Calculated properties

DD-PBE0 on HSE06 geometries gives the complex formed by substitutional S and substitutional Zn in diamond cubic Si (space group #227) (charge +1, spin 1/2, about Cs symmetry, nucleus: Si with 4 Si at 2.35 to 2.36 Å, 3.81 Å from the atom with the most spin, mean of 2 alike, the lower in isotropic coupling's size of 2 such) (remark: probably depends on the cell's size; the isotropic part lacks core polarization) an isotropic HFCC of ²⁹Si of -3.05 MHz and an axial component b of the ²⁹Si hyperfine tensor (A∥ = a + 2b) of -2.27 MHz.
DD-PBE0 on HSE06 geometries predicts that Al on Si's site next to O on C's site in 4H-SiC (space group P63mc) (4H polytype, charge 0, spin 1/2, on the hexagonal site of C and the quasi-cubic site of Si, about C1 symmetry, nucleus: Si with 4 C at 1.87 to 1.89 Å, 2.9 Å from the atom with the most spin, the 2nd highest in isotropic coupling's size of 3 such) (remark: the isotropic part lacks core polarization) has an isotropic HFCC of ²⁹Si of -29.1 MHz and an axial component b of the ²⁹Si hyperfine tensor (A∥ = a + 2b) of -1.81 MHz.
DD-PBE0 on HSE06 geometries predicts that the complex formed by Si-site Mg and Si-site Ti in β-Si3N4 (space group #176) (charge -1, spin 1/2, about C1 symmetry, nucleus: Si with 4 N at 1.73 to 1.74 Å, 3.33 Å from the atom with the most spin) (remark: the isotropic part lacks core polarization) has an isotropic HFCC of ²⁹Si of 3.36 MHz and an axial component b of the ²⁹Si hyperfine tensor (A∥ = a + 2b) of -0.59 MHz.
HSE06 hybrid DFT predicts that Si-site Ni in orthorhombic Si2N2O (space group #36) (charge -1, spin 3/2, about C1 symmetry, nucleus: Si with 1 O at 1.63 Å and 3 N at 1.69 to 1.73 Å, 3.05 Å from the atom with the most spin) (remark: the isotropic part lacks core polarization) has an isotropic HFCC of ²⁹Si of -0.65 MHz and an axial component b of the ²⁹Si hyperfine tensor (A∥ = a + 2b) of -0.40 MHz.
DD-PBE0 on HSE06 geometries gives the complex formed by Si-site Hf and Si-site Zr in alpha-quartz SiO2 (charge -1, spin 1/2, about C1 symmetry, nucleus: Si with 4 O at 1.58 to 1.63 Å, 5.16 Å from the atom with the most spin) (remark: a lower, rearranged state exists; the isotropic part lacks core polarization) an isotropic HFCC of ²⁹Si of -9.04 MHz and an axial component b of the ²⁹Si hyperfine tensor (A∥ = a + 2b) of -0.71 MHz.